cubic LiRuIn2 (space group Fm-3m) by PBEsol (remark: not checked against measurements) => SF, summed over both spins 31.2 Å⁻², average Fermi velocity 7.24 ×10⁵ m/s, Fermi-level DOS per atom 0.490 states/(eV atom)